Simulation summary

Nb2PbC (P63/mmc) (on the lattice of Nb2GaC) was studied in PET-OMat-S (machine-learned potential), where its lowest ω_opt(Γ) (< 0 if imaginary) equals 70.32 1/cm.
In2PdPtTi2 (P-6m2) was studied in DFT (PBEsol), where its lowest ω_opt(Γ) (< 0 if imaginary) equals 45.01 1/cm.
Within HSE06 hybrid DFT, Al3Zn2Mg (Cmmm) is found to have a lowest ω_opt(Γ) (< 0 if imaginary) of 93.74 1/cm.
GaAuTe2 (I-42d) (+3.6% uniaxial strain along [110], other dimensions held) was studied in r2SCAN meta-GGA, where its lowest ω_opt(Γ) (< 0 if imaginary) equals 15.77 1/cm.
Within HSE06 hybrid DFT, CdSrBaP2 (Cmc2_1) is found to have a lowest ω_opt(Γ) (< 0 if imaginary) of 66.84 1/cm.
InCsS2 (I-4m2) was studied in DFT (PBEsol), where its lowest ω_opt(Γ) (< 0 if imaginary) equals 58.69 1/cm, its average ε_∞ equals 5.169, its lattice thermal conductivity at room temperature, averaged over x, y and z equals 2.196 W/(m·K), its phonon thermal conductivity perpendicular to the c-axis at room temperature equals 2.595 W/(m·K), its c-axis lattice thermal conductivity at room temperature equals 1.399 W/(m·K) and its mean κ_lat of the monoisotopic crystal at room temperature equals 2.203 W/(m·K).
GaIn4P3Sb2 (R3m) (at 4 GPa) was studied in r2SCAN meta-GGA, where its lowest ω_opt(Γ) (< 0 if imaginary) equals 25.99 1/cm.
Within MACE-MPA-0 (machine-learned potential), Na2TlPSe4 (I-42m) is found to have a lowest ω_opt(Γ) (< 0 if imaginary) of 16.24 1/cm.
Zn4STe3 (R3m) was studied in PET-OMAD-S (machine-learned potential), where its lowest ω_opt(Γ) (< 0 if imaginary) equals 35.54 1/cm.
Within DFT (PBEsol), 10H-silicon carbide (P3m1) (+1% uniaxial strain along [0001]) is found to have a lowest ω_opt(Γ) (< 0 if imaginary) of 89.08 1/cm, an average ε_∞ of 7.214, a long-wavelength refractive index n_∞ averaged over polarisation directions of 2.686 and a birefringence Δn (n_e − n_o) of 0.067. Experiment gives unstrained SiC (moissanite, P63mc) a refractive index of 2.69 (single crystal). Experiment gives unstrained SiC (phase not stated) a size of the birefringence of 0.043 (single crystal, at 589 nm). Experiment gives unstrained SiC (α) an electronic permittivity of 6.7 (from n squared).
Within DFT-LDA, Li4NI (P4/nmm) is found to have a lowest ω_opt(Γ) (< 0 if imaginary) of -249.6 1/cm.
Within DFT (PBEsol), MnCo4Ga3 (R-3m) (-2.4% biaxial strain in the (0001) plane) is found to have a lowest ω_opt(Γ) (< 0 if imaginary) of 144.9 1/cm.